We ran HSEsol on SrAu<sub>2</sub>Ga<sub>2</sub> (#70) and found that its computed electronic band gap is 0.00 eV. We ran DFT (LDA) on Ga3In4As4Sb3 (R3m) and found that its computed electronic band gap is 0.00 eV. We ran DFT-HSE06 on Hf<sub>2</sub>ZrNi<sub>4</sub>Si<sub>4</sub> (#71) (ε = +2% along [001], all other strain components zero) and found that its computed electronic band gap is 0.00 eV. When IrCuN<sub>4</sub> (#65) is calculated with N12, the computed electronic band gap is 0.00 eV. We ran DD-PBE0 on C<sub>2</sub>Cl<sub>3</sub>N (#14) (at 1.5 gigapascals) and found that its computed electronic band gap is 7.55 eV. We ran GW (G0W0 from r2SCAN) on InAl<sub>3</sub>AsPSb<sub>2</sub> (#24) (same cell size and shape as InGa<sub>3</sub>AsPSb<sub>2</sub>) and found that its computed electronic band gap is 1.79 eV. We ran DFT-HSE06 on FeZn12 (Im-3) and found that its computed electronic band gap is 0.00 eV. When Ba0.5Sr0.5TiO3 (alloy, Pm-3m) is measured, the optical gap is 3.2 eV (film, spin-coated at 8000 rpm on Si(100), annealed 850 C, reflectance Tauc plot). When BaSrTi<sub>2</sub>O<sub>6</sub> (BST 50/50) (#123) is calculated with DFT-HSE06, the computed electronic band gap is 3.24 eV. We ran PBE0@PBE on Mg<sub>4</sub>SSe<sub>2</sub>Te (#25) (at 2 gigapascals) and found that its computed electronic band gap is 3.52 eV. When Sc3NiZn2 (P-3m1) (at 12 GPa) is calculated with SCAN, the computed electronic band gap is 0.00 eV. We ran r2SCAN0 on Cd<sub>2</sub>Hg<sub>4</sub>S<sub>3</sub>Se<sub>3</sub> (#156) and found that its computed electronic band gap is 1.20 eV. We ran r2SCAN+rVV10 on WSnSe<sub>4</sub> (#8) and found that its computed electronic band gap is 0.00 eV. We ran DFT-HSE06 on W3GaC2 (P63/mmc) and found that its computed electronic band gap is 0.00 eV. When Fe7Al (I4/mmm) is calculated with DFT-HSE06, the computed electronic band gap is 0.00 eV. We ran r2SCAN+rVV10 on Ti2Sn (P63/mmc) (+3% uniaxial strain along [11-20]) and found that its computed electronic band gap is 0.00 eV. When Hf<sub>4</sub>GaS<sub>8</sub> (#216) is calculated with MS1, the computed electronic band gap is 0.00 eV. We ran DFT-HSE06 on Li<sub>2</sub>MgNi<sub>3</sub>H<sub>9</sub> (#164) (+1.5% (0001) biaxial strain) and found that its computed electronic band gap is 0.00 eV. In the lab, HgS (P3221) shows a band gap of 2.1 eV (red form). We ran LDA+SOC on cinnabar (HgS) (P3221) and found that its computed electronic band gap is 1.27 eV. We ran BEEF-vdW on Hg<sub>2</sub>GeSiAs<sub>4</sub> (#1) and found that its computed electronic band gap is 0.00 eV. We ran DFT-HSE06 on Y<sub>3</sub>Sb<sub>2</sub>Te (#164) and found that its computed electronic band gap is 0.00 eV. When Al4ZrGeS10 (Amm2) (-0.5% biaxial strain in the (100) plane) is calculated with MN12-SX, the computed electronic band gap is 1.23 eV. We ran DFT-HSE06 on K2TiN2 (P-3m1) and found that its computed electronic band gap is 0.00 eV. When CuO (copper(II) oxide) (#154) is calculated with MVS, the computed electronic band gap is 0.00 eV. We ran DFT-HSE06 on Cd<sub>3</sub>ZnS<sub>3</sub>Te (#156) and found that its computed electronic band gap is 0.64 eV.